DFT (r2SCAN) run on amorphous In-Ga-Zn oxide (In:Ga:Zn = 1:3:2), hydroxyl's O at interstitial H (charge -1; with two electrons trapped on metals) (remark: such values missed their lab check; a learned potential made the glass; some sites may ionize in a larger cell; some sites include a lasting rearrangement of the glass; most sites are probably less stable than at charge +1) finished: ¹⁷O C_Q magnitude (mean of 33 sites) = 5.90 MHz, smallest absolute ¹⁷O NQCC (C_Q) of 33 oxygen sites = 2.14 MHz, 33-site maximum of the magnitude of C_Q = eQV_zz/h for O-17 = 7.73 MHz, SD (1σ) of abs(C_Q) for ¹⁷O over 33 sites = 1.13 MHz, site-averaged magnitude of C_Q for ¹⁷O coordinated to 1 Ga and 1 Zn (8 sites) = 6.45 MHz, ⟨abs(C_Q)⟩ of ¹⁷O over 7 sites bonded to 1 In, 1 Ga and 1 Zn = 5.49 MHz
HSE06 on r²SCAN geometries run on amorphous oxide with a metal composition of In:Ga:Zn = 4:1:1, Ga atom (bonded to 5 O; 2.79 Å from the defect) at interstitial H (charge -1; as H on metal; nearest metals Zn at 1.6 Å, In at 1.9 Å, Ga at 2.8 Å, In at 2.9 Å and Ga at 3.0 Å) (remark: such values missed their lab check; a learned potential made the glass; usually not the lowest form at this charge; includes a lasting rearrangement of the glass) finished: ⁷¹Ga quadrupolar coupling constant C_Q = -16.5 MHz
optB88-vdW//rev-vdW-DF2 run on Mo(PhMe)2 adsorbed on Mo(110) precovered with 9.1 O per nm², slab area 1.75 × 10⁻¹⁴ cm² per cell (remark: the same calculation in rev-vdW-DF2 missed its lab check on clean surfaces; includes a transfer of charge that depends on the cell, and is probably overstated) finished: E_ads (negative if bound) = -1.90 eV
PW6B95-D3(BJ) on a saddle from the learned potential OrbMol-v2 run on reaction ZrF₄(g) + SiHCl₃(g) → Zr(SiCl₃)F₃(g) + HF(g) (remark: not checked against measurements; DFT didn't confirm this saddle) finished: zero-point-exclusive TS energy relative to the reactants at infinite separation (S = 0 path, elementary step 2 of 2) = 172.7 kJ/mol